Computed values

As4 Cd2 K1 Rb1 Y2 in Cm, No. 8 was studied in AM05 (remark: doubtful: it includes the strain energy of another functional's geometry), where its energy of mixing from RbYCdAs2 and KYCdAs2 in the Cmc21 structure equals 0.651 meV/atom.